{"compound": "ordered Mg0.4Cd0.6Se (100)", "space_group": "Cmc2_1, orthorhombic", "method": "DFT (r2SCAN)", "E_surf [J m-2]": 0.35}